Compound, Symmetry, Theory, Remark, Result
NbKO2, R3m, DFT (LDA), -, hole mass (harmonic mean over directions) 0.503 m_e
In2SSe2, R-3m, DFT (r2SCAN), -, hole mass (harmonic mean over directions) 0.763 m_e
Ba2GaVO6, Fm-3m, mBEEF, doubtful, hole mass (harmonic mean over directions) 1.388 m_e
LiLaOSe, P4/nmm, MS1, -, hole mass (harmonic mean over directions) 0.671 m_e
CaTlO6I, P312, DFT-PBEsol, doubtful, hole mass (harmonic mean over directions) 4.700 m_e
AuAg2RbS2, C2/m, DFT-PBEsol, -, hole mass (harmonic mean over directions) 0.493 m_e; shear modulus (Hill average) 7.61 GPa; Young's modulus (Hill average) 19.22 GPa; Poisson's ratio (Hill average) 0.262; longitudinal speed of sound in a polycrystal 2.042 km/s
BiSbO4, I4_1/a, AM05, -, hole mass (harmonic mean over directions) 1.518 m_e
AlCd2NaS4, I-42m, AM05, -, hole mass (harmonic mean over directions) 0.848 m_e